initially clean Co(0001) after adsorption of 6.3 H atoms per nm², 0.63 nm² supercell / r2SCAN+rVV10 (remark: from a provisional projection) / initial-state average ICOHP of the back bonds to Co left unbroken, for surface Co that gains 1 added H neighbours -1.26 eV / mean ICOHP of the intact Co–Co back bonds after modification, for surface Co bonded to 1 added H -1.19 eV